DFT results

HfO₈Ti₂W in Pmm2, +1.5% (001) biaxial strain, out-of-plane dimension fixed
functional: PBEsol
avg. NN distance r_NN: 1.894 Å
shortest Ti nearest-neighbour distance: 1.800 Å
maximum first-shell bond length around titanium: 2.059 Å

ZrTiTe4, sheet, -3% biaxial strain in its plane
functional: PBEsol
avg. NN distance r_NN: 2.771 Å
out-of-plane distance between the outermost atoms: 3.730 Å
shortest Te nearest-neighbour distance: 2.752 Å
maximum first-shell bond length around tellurium: 2.843 Å

Fe₆Ga₄Li in R-3m, -4.5% (0001) biaxial strain, out-of-plane dimension fixed
functional: PBEsol
avg. NN distance r_NN: 2.370 Å
shortest Fe nearest-neighbour distance: 2.333 Å
maximum first-shell bond length around iron: 2.683 Å

SnSi2C3 in P3m1, on the lattice of GeSi2C3
functional: PBEsol
avg. NN distance r_NN: 1.856 Å
average nearest-neighbor distance at the 4-coordinate Sn site: 2.032 Å

Cu3PSe4 in Pmn21, +1% biaxial strain in the (100) plane, other dimensions held
functional: r²SCAN
avg. NN distance r_NN: 2.328 Å
shortest Se nearest-neighbour distance: 2.269 Å
maximum first-shell bond length around selenium: 2.448 Å

Co₂NiRuSi₈ in Cm, strained +2.25% in shear between [010] and [001]
functional: PBE
avg. NN distance r_NN: 2.326 Å
shortest Ni nearest-neighbour distance: 2.343 Å
maximum first-shell bond length around nickel: 2.395 Å

CaCoPdSb₂ in I-4m2, in the CaPdCoAs₂ lattice
functional: PBE
avg. NN distance r_NN: 2.614 Å
average nearest-neighbor distance at the 5-coordinate Sb site: 2.491 Å

Sr2Pb2O3S in Fmm2, +1.6% biaxial strain in the (001) plane, other dimensions held
functional: rev-vdW-DF2
avg. NN distance r_NN: 2.474 Å
shortest S nearest-neighbour distance: 2.849 Å
maximum first-shell bond length around sulfur: 2.901 Å

Al₂LaO₆Y in I-42m, +3% (001) biaxial strain, out-of-plane dimension fixed
functional: PBE
avg. NN distance r_NN: 2.040 Å
shortest Y nearest-neighbour distance: 2.367 Å
maximum first-shell bond length around yttrium: 2.367 Å

TiTaC2 in R-3m, +1.8% shear strain between [11-20] and [0001]
functional: PBEsol
avg. NN distance r_NN: 2.163 Å
shortest Ti nearest-neighbour distance: 2.155 Å
maximum first-shell bond length around titanium: 2.193 Å

Bi₂BrClO₄Sr₂ in Amm2, -2.25% (001) biaxial strain, out-of-plane dimension fixed
functional: PBE
avg. NN distance r_NN: 2.482 Å
shortest Sr nearest-neighbour distance: 2.473 Å
maximum first-shell bond length around strontium: 2.479 Å

NiInSn in Cm, on the lattice of AuInSn
functional: LDA
avg. NN distance r_NN: 2.795 Å
average nearest-neighbor distance at the 8-coordinate Ni site: 2.837 Å

KYCdN2 in Pmm2, on the lattice of RbYCdN2
functional: PBEsol
avg. NN distance r_NN: 2.467 Å
average nearest-neighbor distance at the 6-coordinate K site: 3.166 Å

calcium metavanadate in C2/m, ε = +1% along [001], all other strain components zero
functional: PBEsol
avg. NN distance r_NN: 1.777 Å
shortest O nearest-neighbour distance: 1.624 Å
maximum first-shell bond length around oxygen: 1.997 Å

HfO₈SiSn₂ in Pmmm, +2% (001) biaxial strain, out-of-plane dimension fixed
functional: r²SCAN
avg. NN distance r_NN: 1.984 Å
shortest Hf nearest-neighbour distance: 2.044 Å
maximum first-shell bond length around hafnium: 2.046 Å

tetragonal SrHfO3 in I4/mcm, +4.5% biaxial strain in the (001) plane, other dimensions held
functional: PBE
avg. NN distance r_NN: 2.248 Å
shortest O nearest-neighbour distance: 2.081 Å
maximum first-shell bond length around oxygen: 2.160 Å

MgS₂Zn in R-3m, in the MgZnSe₂ lattice
functional: PBE
avg. NN distance r_NN: 2.709 Å
average nearest-neighbor distance at the 6-coordinate S site: 2.722 Å

CrHfN₃Ti in I4mm, strained +4.5% in shear between [110] and [001]
functional: PBEsol
avg. NN distance r_NN: 2.038 Å
shortest N nearest-neighbour distance: 1.958 Å
maximum first-shell bond length around nitrogen: 2.294 Å

GeN₈Pb₃Si₂ in Pm, in the Sn₃GeSi₂N₈ lattice
functional: PBEsol
avg. NN distance r_NN: 1.864 Å
average nearest-neighbor distance at the 4-coordinate Pb site: 2.134 Å

CrNbS4 in Cmmm, -2.25% biaxial strain in the (001) plane, other dimensions held
functional: PBEsol
avg. NN distance r_NN: 2.287 Å
shortest Cr nearest-neighbour distance: 2.257 Å
maximum first-shell bond length around chromium: 2.283 Å

Br₅Cs₂IPb₂ in Cmmm, +1.6% (010) biaxial strain, out-of-plane dimension fixed
functional: PBEsol
avg. NN distance r_NN: 3.158 Å
shortest I nearest-neighbour distance: 3.129 Å
maximum first-shell bond length around iodine: 3.129 Å

PdGe in P63mc, on the lattice of PbGe
functional: PBEsol
avg. NN distance r_NN: 2.724 Å
average nearest-neighbor distance at the 4-coordinate Pd site: 2.735 Å

AsGa₂P in P3m1, in the Al₂PAs lattice
functional: PBE
avg. NN distance r_NN: 2.410 Å
average nearest-neighbor distance at the 4-coordinate Ga site: 2.433 Å

GaInN₂ in Cm, +2.4% (010) biaxial strain, out-of-plane dimension fixed
functional: PBEsol
avg. NN distance r_NN: 2.029 Å
shortest N nearest-neighbour distance: 1.974 Å
maximum first-shell bond length around nitrogen: 2.235 Å